Calculations on K2SrP4O12 [I-4, tetragonal] with r2SCAN yield a maximum phonon wavenumber of 1333 cm^-1, a highest LO phonon frequency at Γ of 1330 cm^-1, an arithmetic mean of the phonon frequencies of 480 cm^-1, an equivalent Debye temperature for the first phonon frequency moment of 920 K, a largest gap in the vibrational density of states (VDOS) of 97 cm^-1 and an E_ZPE of 89.2 meV per atom.
Calculations on Ga4GeSb2Se [I-42m, tetragonal] (absolute temperature 300 K) with r²SCAN+rVV10 yield a lattice heat conductivity of 9.9 W/m-K, a monoisotopic lattice thermal conductivity of 10 W/m-K, a lattice thermal conductivity including grain-boundary scattering (100 nm grains) of 4.9 W/m-K, a lattice component of thermal diffusivity of 6.6 mm²/s, a volumetric heat capacity at constant volume of 1.51 MJ/(m³ K) and a heat-capacity-weighted anharmonic phonon linewidth as a percentage of frequency of 0.86.
Calculations on valence-band holes in Zr2TiPd4Sb4 [I-42m, tetragonal] with HSE06+SOC yield a maximum power factor per unit relaxation time (PF/τ) for Seebeck magnitudes ≥ 100 μV/K at 300 K of 9.4 ×10¹⁰ W/(m K² s).
Calculations on 4H-barium manganese trioxide [P6_3/mmc, hexagonal] (absolute temperature 600 K) with r²SCAN+U yield a phonon frequency below which 50% of the heat is carried of 68 cm^-1 and a phonon frequency below which 90% of the heat is carried of 278 cm^-1.
Calculations on Y6AsO12 [R-3] with r2SCAN (remark: without LO-TO splitting) yield a maximum zone-center phonon frequency (no LO-TO splitting) of 656 cm^-1.
Calculations on BiAlO3 [R-3, rhombohedral] (absolute temperature 300 K) with r²SCAN+rVV10 yield an upper cut-off frequency enclosing 50% of the integrated spectral thermal conductivity κ(ω) for 100 nm grains of 69 cm^-1 and an upper cut-off frequency enclosing 90% of the integrated spectral thermal conductivity κ(ω) for 100 nm grains of 317 cm^-1.
Calculations on delta′-Ti2N [I41/amd] (at 600 K) with r2SCAN yield an upper cut-off frequency enclosing 50% of the integrated spectral thermal conductivity κ(ω) for 100 nm grains of 146 cm^-1 and an upper cut-off frequency enclosing 90% of the integrated spectral thermal conductivity κ(ω) for 100 nm grains of 251 cm^-1.
Calculations on valence-band holes in Sr4Al6CrO16 [I-4m2, tetragonal] with HSE06+SOC yield a maximum PF/τ at 300 K of 5.1 ×10¹⁰ W/(m K² s), a maximum PF/τ at 600 K of 11 ×10¹⁰ W/(m K² s) and a maximum PF/τ at 900 K of 13 ×10¹⁰ W/(m K² s).
With r2SCAN, we obtain for InAlN2 [Pna21] a temperature coefficient of the valence band edge at 300 K (fixed lattice) of 0.21 meV/K, a shift of the valence band top due to zero-point vibrations in a fixed cell of 133 meV and a valence band edge shift at 300 K (fixed lattice) of 167 meV.
With r2SCAN, we obtain for Ge2B2O5 [P1, triclinic] a vibrational free energy at 50 K of 97 meV per atom, a vibrational free energy at 100 K of 95 meV per atom, a vibrational free energy at 200 K of 88 meV per atom, a vibrational free energy at 298 K of 74 meV per atom, a vibrational free energy at 600 K of 3 meV per atom and a vibrational free energy at 1000 K of -142 meV per atom.
With HSE06+SOC, we obtain for holes in cubic Hf3N4 [I-43d] a maximum power factor per unit relaxation time (PF/τ) for Seebeck magnitudes ≥ 100 μV/K at 600 K of 18 ×10¹⁰ W/(m K² s).
With r2SCAN, we obtain for Ca6RhAg2 [P-62m] a maximum phonon energy of 29 meV.
Calculations on KSmP2S6 [P2_1, monoclinic] with r2SCAN yield a powder SHG coefficient of 3.10 pm/V, a maximum SHG coefficient d for parallel pump and harmonic polarizations of 6.19 pm/V and a Miller coefficient of 0.061 pm/V.
With r2SCAN, we obtain for La2MgPtO6 [P21/c] a dω/dP of the highest-frequency phonon of 7.2 cm-1/GPa, a −∂ln ν/∂ln V for the topmost phonon mode of 1.68, a lowest Grüneisen parameter among modes from 50 cm-1 upward of -1.37 and a B of 156 GPa.
Calculations on actinium oxychloride [P4/nmm, tetragonal] with r2SCAN yield a maximum phonon wavenumber of 513 cm^-1, a highest LO phonon frequency at Γ of 512 cm^-1, an arithmetic mean of the phonon frequencies of 206 cm^-1, an equivalent Debye temperature for the first phonon frequency moment of 395 K, a largest gap in the vibrational density of states (VDOS) of 70 cm^-1 and an E_ZPE of 38.3 meV per atom.
Calculations on HoPdZn [P-62m, hexagonal] with r2SCAN yield an average vibrational frequency of the holmium atoms of 91 cm^-1, an average vibrational frequency of the palladium atoms of 109 cm^-1 and an average vibrational frequency of the zinc atoms of 128 cm^-1.